First-principles data

Calculations on a neutral In atom on Al's site in hydrogen-terminated AlN(0001̄) surface (H coverage of 3/4 monolayer, surface supercell of 1.00 nm²) with r²SCAN+rVV10 yield an average bond length between In in the second atomic layer and its host neighbors of 2.10 Å, an average bond length between In and its host neighbors in the fourth atomic layer of 2.11 Å and a mean distance from indium in the sixth atomic layer to its bonded host neighbours of 2.10 Å.